- RbHCl$_{2}$ (I4/mcm, tetragonal): PET-OMat-S+D3(BJ) (machine-learned potential) B$_{0}$ 15 GPa
- YRhC$_{2}$ (Amm2, orthorhombic): MACE-MPA-0 (machine-learned potential) (remark: without LO-TO splitting) highest phonon wavenumber at q = 0 (without LO–TO splitting) 1316 cm⁻¹